{"formula": "PtPS", "sg": "No. 198", "xc": "HSE06", "near-Fermi-level density of states (DOS, window half-width ≈ 0.4 eV) [states/eV per atom]": 0.404}
{"formula": "Ba4SbTe2Cl(1 0 0) surface", "sg": "No. 139", "case": "6.9 Å film", "xc": "HSE06", "average nearest-neighbor distance ⟨d_NN⟩ [Å]": 3.337, "geometric slab thickness excluding atomic radii [Å]": 3.653, "minimum interatomic distance [Å]": 3.231}
{"formula": "Hf2Pd2Au", "sg": "No. 63", "xc": "PBEsol", "remark": "without LO-TO splitting", "highest-frequency Γ mode without LO–TO splitting [cm-1]": 174}
{"formula": "Li8SO3", "sg": "No. 221", "xc": "PBEsol", "enthalpy of formation [eV per atom]": -1.6}
{"formula": "GaAl2P3", "sg": "No. 6", "case": "sulfur-on-phosphorus substitution (site 4 of 6), 1 in 12", "xc": "LDA", "remark": "doubtful: it includes the strain energy of another functional's geometry", "substitution energy E_sub [eV]": 0.1}
{"formula": "BaCaZn2Ga2", "sg": "No. 164", "xc": "LDA", "near-Fermi-level density of states (DOS, window half-width ≈ 0.4 eV) [states/eV per atom]": 0.518}
{"formula": "MoCoP(1 0 0) surface", "sg": "No. 62", "case": "8.6 Å film", "xc": "HISS", "remark": "doubtful: it includes the strain energy of another functional's geometry", "γ_surf [J/m^2]": 3.6}
{"formula": "CsHO", "sg": "No. 62", "xc": "HSE06", "computed E_g (direct) [eV]": 5.270}
{"formula": "SrLaPSe", "sg": "R3m", "case": "neutral Sr interstitial, 28-atom cell, from the pure elements", "xc": "LDA", "remark": "doubtful: it includes the strain energy of another functional's geometry", "E_form [eV]": 2.1}
{"formula": "Y2IrIn", "sg": "No. 123", "case": "neutral yttrium-on-iridium antisite defect, 32-atom cell, from the pure elements", "xc": "PBEsol", "E_form [eV]": 2.4}
{"formula": "ordered W0.875Mo0.125", "sg": "No. 229", "xc": "SG4", "near-Fermi-level density of states (DOS, window half-width ≈ 0.4 eV) [states/eV per atom]": 0.486}
{"formula": "Cd2Hg3ZnS6", "sg": "No. 156", "case": "neutral sulfur monovacancy (site 5 of 6), 48-atom cell, from the pure elements", "xc": "PET-OMAD-S (machine-learned potential)", "E_form [eV]": 2.0}
{"formula": "HfNbWC3", "sg": "P3m1", "case": "(11-20) surface, 7.9 Å film", "xc": "PET-MAD-S 1.6 (machine-learned potential)", "γ_surf [J/m^2]": 3.3}
{"formula": "Cu5NiSn2", "sg": "Pmm2", "xc": "MACE-MPA-0 (machine-learned potential)", "volume per atom [Å³/atom]": 14}
{"formula": "Y2C3N6", "sg": "R-3c", "xc": "MACE-MPA-0 (machine-learned potential)", "enthalpy of formation [eV per atom]": -0.9}
{"formula": "W7Ni6", "sg": "No. 166", "xc": "PBEsol", "stiffness matrix element C33 [GPa]": 479.9, "stiffness matrix element C44 [GPa]": 100.4, "Poisson's ratio (Hill)": 0.366, "longitudinal acoustic velocity (polycrystalline average) [km s⁻¹]": 5.101, "v_t (polycrystal) [km s⁻¹]": 2.342, "Debye temperature derived from elastic moduli [K]": 333.8}